formula, symmetry, system, method, remark, result, measured
monoclinic Sr2CuP2O8, "C2/m, no. 12", "As(P) center, 1 out of 4", Hartree-Fock, not the ground state, total magnetization of the cell 2 Bohr magnetons; max. atomic spin moment m_s 0.942 Bohr magnetons, -
orthorhombic Pb4SSe2Te, "Cmmm, no. 65", "V(Se)× center, cell size N_atoms = 32", HSE06, -, computed largest energy gap near the Fermi level 0.450 eV; computed HOMO-LUMO gap 0.450 eV, -
filled skutterudite CaFe4Sb12, -, -, PBEsol+DMFT, -, largest local d moment surviving at long times in the paramagnet 0.547 Bohr magnetons; instantaneous d-shell moment (maximum over sites) 1.696 Bohr magnetons, -
orthorhombic cadmium telluride (CdTe), "Pbca, no. 61", "(010) surface, 9.2 Å thick layer", LDA, -, electron affinity χ 4.1 eV, CdTe (F-43m): electron affinity = 4.28 eV (p-type)